crystal & system & theory & remark & net spin magnetic moment in charge state 0 [Bohr magnetons] & Hirshfeld spin population of the most spin-polarized atom, Si, charge state 0 [Bohr magnetons] \\
\hline
O_C–H complex near the SiO$_2$/4H-SiC(11$\bar{2}$0) interface & 4H-SiC side, 2.5 Å from interface no. 1 & HSE06 & one site in one model & 1 & 0.41 \\